Computed values

TiRuB₃ in R-3m was studied in DFT (r2SCAN) (remark: the magnetic order is undecided), where its maximum atomic magnetic moment μ_max equals 0.60 μB, its net magnetization equals 0.00 T, its magnitude of the spin polarization at the Fermi level equals 0.00 % and its ferromagnetic stabilization energy relative to the lowest competing magnetic order equals -4 meV per magnetic atom.
CuInGaO₄ in P2₁/m was studied in DFT (r2SCAN), where its maximum atomic magnetic moment μ_max equals 0.67 μB, its net magnetization equals 0.00 T and its ferromagnetic stabilization energy relative to the lowest competing magnetic order equals -3 meV per magnetic atom.
Mn2SnO6 in Pnma was studied in r2SCAN+U, where its maximum atomic magnetic moment μ_max equals 2.66 μB, its net magnetization equals 0.00 T and its ferromagnetic stabilization energy relative to the lowest competing magnetic order equals -9 meV per magnetic atom.
Within DFT (r2SCAN), CsCo₄₃Ni₂ in P-31m (remark: the magnetic order is undecided) is found to have a maximum atomic magnetic moment μ_max of 2.04 μB, a net magnetization of 1.68 T, a magnitude of the spin polarization at the Fermi level of 63 % and a ferromagnetic stabilization energy relative to the lowest competing magnetic order of 0.0 meV per magnetic atom.
Hf3Co4Be7Si in Fm-3m was studied in DFT (r2SCAN) (remark: the magnetic order is undecided), where its maximum atomic magnetic moment μ_max equals 0.33 μB, its net magnetization equals 0.00 T, its magnitude of the spin polarization at the Fermi level equals 0.00 % and its ferromagnetic stabilization energy relative to the lowest competing magnetic order equals -1 meV per magnetic atom.
IrMoO₆ in P2₁/c was studied in DFT (r2SCAN), where its maximum atomic magnetic moment μ_max equals 0.56 μB, its net magnetization equals 0.00 T, its magnitude of the spin polarization at the Fermi level equals 0.00 % and its ferromagnetic stabilization energy relative to the lowest competing magnetic order equals -61 meV per magnetic atom.
Within DFT (r2SCAN), MnPd₃ in P6₃/mmc is found to have a maximum atomic magnetic moment μ_max of 4.21 μB, a net magnetization of 0.98 T, a magnitude of the spin polarization at the Fermi level of 68 % and a ferromagnetic stabilization energy relative to the lowest competing magnetic order of 12 meV per magnetic atom. As measured, MnPd3 (tetragonal, I4/mmm) has an ordered moment of 4.1 μB (for Mn, 77 K).
Within DFT (r2SCAN), Ag₈BeAl₇O₁₆ in R-3m (remark: the magnetic order is undecided) is found to have a maximum atomic magnetic moment μ_max of 0.07 μB, a net magnetization of 0.03 T, a magnitude of the spin polarization at the Fermi level of 49 % and a ferromagnetic stabilization energy relative to the lowest competing magnetic order of 2 meV per magnetic atom.
Within DFT (r2SCAN), V9W3Fe4Sb2 in Imm2 (remark: the magnetic order is undecided) is found to have a maximum atomic magnetic moment μ_max of 2.60 μB, a net magnetization of 0.00 T and a magnitude of the spin polarization at the Fermi level of 0.00 %.
La5Ni3Ga2Si3IF in R3m was studied in r2SCAN+rVV10 (remark: the magnetic order is undecided), where its maximum atomic magnetic moment μ_max equals 0.12 μB, its net magnetization equals 0.01 T, its magnitude of the spin polarization at the Fermi level equals 19 % and its ferromagnetic stabilization energy relative to the lowest competing magnetic order equals 0.0 meV per magnetic atom.
Within DFT (r2SCAN), Ti7Al13 in Pmmm is found to have a maximum atomic magnetic moment μ_max of 0.50 μB, a net magnetization of 0.01 T, a magnitude of the spin polarization at the Fermi level of 5 % and a ferromagnetic stabilization energy relative to the lowest competing magnetic order of 19 meV per magnetic atom.
Within DFT (r2SCAN), Ni₂FeTl in P4/nmm (remark: the magnetic order is undecided) is found to have a maximum atomic magnetic moment μ_max of 2.93 μB, a net magnetization of 0.72 T, a magnitude of the spin polarization at the Fermi level of 40 % and a ferromagnetic stabilization energy relative to the lowest competing magnetic order of 1 meV per magnetic atom.
Within r2SCAN+rVV10, In₁₇CmAs₆Se₃₆ in P1 (remark: the magnetic order is undecided) is found to have a maximum atomic magnetic moment μ_max of 6.71 μB, a net magnetization of 0.05 T and a ferromagnetic stabilization energy relative to the lowest competing magnetic order of 0.0 meV per magnetic atom.
Within DFT (r2SCAN), Gd4CuCr6O24 in P1 (remark: the magnetic order is undecided) is found to have a maximum atomic magnetic moment μ_max of 6.89 μB, a net magnetization of 0.77 T and a ferromagnetic stabilization energy relative to the lowest competing magnetic order of 0.3 meV per magnetic atom.
Within DFT (r2SCAN), Ce₂AsO₂ in P6₃/mmc (remark: the magnetic order is undecided) is found to have a maximum atomic magnetic moment μ_max of 0.56 μB, a net magnetization of 0.00 T, a magnitude of the spin polarization at the Fermi level of 0.00 % and a ferromagnetic stabilization energy relative to the lowest competing magnetic order of -3 meV per magnetic atom.
Within DFT (r2SCAN), TaFeSi₂ in Pbam is found to have a maximum atomic magnetic moment μ_max of 1.01 μB, a net magnetization of 0.00 T, a magnitude of the spin polarization at the Fermi level of 0.00 % and a ferromagnetic stabilization energy relative to the lowest competing magnetic order of -5 meV per magnetic atom.
Within r2SCAN+U, Ba₁₆CuV₇F₄₈ in P-1 (remark: the magnetic order is undecided) is found to have a maximum atomic magnetic moment μ_max of 2.21 μB, a net magnetization of 0.08 T, a magnitude of the spin polarization at the Fermi level of 74 % and a ferromagnetic stabilization energy relative to the lowest competing magnetic order of 0.0 meV per magnetic atom.
Hf6Mn7Cd8 in P-1 was studied in DFT (r2SCAN), where its maximum atomic magnetic moment μ_max equals 3.33 μB, its net magnetization equals 0.28 T and its magnitude of the spin polarization at the Fermi level equals 4 %.
EuYPd6 in P4/mmm was studied in DFT (r2SCAN) (remark: the magnetic order is undecided), where its maximum atomic magnetic moment μ_max equals 6.49 μB, its net magnetization equals 0.00 T, its magnitude of the spin polarization at the Fermi level equals 0.00 % and its ferromagnetic stabilization energy relative to the lowest competing magnetic order equals -2 meV per magnetic atom.
Ti4Au4C3 in P4/mmm was studied in DFT (r2SCAN) (remark: the magnetic order is undecided), where its maximum atomic magnetic moment μ_max equals 0.63 μB, its net magnetization equals 0.06 T, its magnitude of the spin polarization at the Fermi level equals 17 % and its ferromagnetic stabilization energy relative to the lowest competing magnetic order equals 1 meV per magnetic atom.
Fe2OsIr in Fm-3m was studied in DFT (r2SCAN), where its maximum atomic magnetic moment μ_max equals 3.19 μB, its net magnetization equals 0.00 T, its magnitude of the spin polarization at the Fermi level equals 0.00 % and its ferromagnetic stabilization energy relative to the lowest competing magnetic order equals -234 meV per magnetic atom.
Within DFT (r2SCAN), Co₁₂Zn₃GaN₃ in R-3m is found to have a maximum atomic magnetic moment μ_max of 1.52 μB, a net magnetization of 0.84 T, a magnitude of the spin polarization at the Fermi level of 54 % and a ferromagnetic stabilization energy relative to the lowest competing magnetic order of 21 meV per magnetic atom.
Sr₈AlV₃O₁₆ in C2/m was studied in r2SCAN+U (remark: the magnetic order is undecided), where its maximum atomic magnetic moment μ_max equals 0.78 μB, its net magnetization equals 0.06 T and its ferromagnetic stabilization energy relative to the lowest competing magnetic order equals 0.0 meV per magnetic atom.
Ni(BF₄)F in P-1 was studied in r2SCAN+U+rVV10, where its maximum atomic magnetic moment μ_max equals 1.73 μB, its net magnetization equals 0.00 T and its ferromagnetic stabilization energy relative to the lowest competing magnetic order equals -7 meV per magnetic atom.